Simulation summary

[ωB97M-V//ωB97X-D3(BJ)] dissociative electron attachment to gas-phase IrO2Cl2 yielding IrOCl2⁻ + O (remark: not checked against measurements; unsure, as CCSD(T) disagrees): thermodynamic threshold (T = 0 K) = 0.00 eV
[ωB97M-V//ωB97X-D3(BJ)] reaction Mo(CO)3(NH3)(g) + e⁻ → Mo(CO)2(NH3)⁻(g) + CO(g) (remark: not checked against measurements): thermodynamic threshold (T = 0 K) = 1.83 eV
[PBE0-D3(BJ)//ωB97X-D3(BJ)] gas-phase ion-pair formation e⁻ + ZrCpF3 → ZrCpF2⁺ + F⁻ + e⁻ (remark: not checked against measurements): thermodynamic threshold (T = 0 K) = 9.84 eV
[r2SCAN-D4//ωB97X-D3(BJ)] the gas-phase ion-pair formation e⁻ + SiPh(OMe)2 → SiPh(OMe)⁺ + OCH3⁻ + e⁻ (remark: not checked against measurements): thermodynamic threshold (T = 0 K) = 9.31 eV
[r2SCAN-D4//ωB97X-D3(BJ)] gas-phase dissociative electron attachment e⁻ + GaMe2(SMe) → GaMe2 + SMe⁻ (remark: not checked against measurements): thermodynamic threshold (T = 0 K) = 1.78 eV
[ωB97M-V//ωB97X-D3(BJ)] electron-impact cracking of Zr(NH2)3 gas to Zr(NH2)2⁺ + NH2 + 2e⁻ (remark: not checked against measurements): thermodynamic threshold (T = 0 K) = 10.46 eV
[B2GP-PLYP-D3(BJ)//ωB97X-D3(BJ)] gas-phase dissociative ionization e⁻ + WCp(CO)2 → W(CO)2 + Cp⁺ + 2 e⁻ (remark: not checked against measurements; a ground state's spin is unsure): thermodynamic threshold (T = 0 K) = 13.13 eV
[PBE0-D3(BJ)//ωB97X-D3(BJ)] formation of rearranged O2CH⁺ from In(O2CH) by electron impact in the gas phase (other products: In + 2e⁻) (remark: not checked against measurements): thermodynamic threshold (T = 0 K) = 11.95 eV
[B2GP-PLYP-D3(BJ)//ωB97X-D3(BJ)] the gas-phase dissociative electron attachment e⁻ + ZrCl2Br2 → ZrClBr2 + Cl⁻ (remark: not checked against measurements): thermodynamic threshold (T = 0 K) = 1.43 eV
[B2GP-PLYP-D3(BJ)//ωB97X-D3(BJ)] W(NH2)⁺ + Cl + 2e⁻ channel in electron ionization of gaseous WCl(NH2) (remark: not checked against measurements; a ground state's spin is unsure): thermodynamic threshold (T = 0 K) = 11.45 eV
[PBE0-D3(BJ)//ωB97X-D3(BJ)] reaction GeH2(AsH3)(g) + e⁻ → GeH2⁻(g) + AsH3(g) (remark: not checked against measurements): thermodynamic threshold (T = 0 K) = -0.36 eV
[r2SCAN-D4//ωB97X-D3(BJ)] dissociative electron attachment to gas-phase SbF2Cl yielding F⁻ and SbFCl (remark: not checked against measurements): thermodynamic threshold (T = 0 K) = 1.52 eV